When gaseous GaMe3(thf) (name: trimethyl(tetrahydrofuran)gallium) is calculated with r²SCAN-D4//ωB97X-D3(BJ) (remark: not checked against measurements; the ion is at best metastable; a dipole-bound anion wouldn't show in this basis), the adiabatic electron affinity (the anion is in loosely held pieces) is -0.41 eV. We ran B2GP-PLYP-D3(BJ)//ωB97X-D3(BJ) on gaseous Mo(CO)5(PH3) (name: pentacarbonyl(phosphine)molybdenum) (remark: not checked against measurements) and found that its adiabatic electron affinity (the anion is in loosely held pieces) is 0.47 eV and its anion vertical detachment energy (the anion is in loosely held pieces) is 1.99 eV.